Calculated properties

- cubic diamond (carbon), Pt_C, charge -1, spin 3/2, about Td symmetry, nucleus: C with 3 C at 1.49 Å and 1 Pt at 1.88 Å, 1.88 Å from the atom with the most spin, mean of 4 alike: PBEsol on HSE06 geometries ¹³C isotropic hyperfine parameter a_iso 4.00 MHz, anisotropic ¹³C HFC A_aniso (A∥ = A_iso + 2A_aniso) 10.4 MHz, Voronoi spin population of the atom 0.277 electrons
- 4H-silicon carbide, Sc_Si-Cl_C pair, 4H polytype, charge +1, spin 1/2, on the quasi-cubic site of C and the quasi-cubic site of Si, about Cs symmetry, nucleus: C with 4 Si at 1.87 to 1.89 Å, 3.1 Å from the atom with the most spin: DD-PBE0 on HSE06 geometries ¹³C isotropic hyperfine parameter a_iso 29.5 MHz, anisotropic ¹³C HFC A_aniso (A∥ = A_iso + 2A_aniso) 1.42 MHz, Voronoi spin population of the atom 0.027 electrons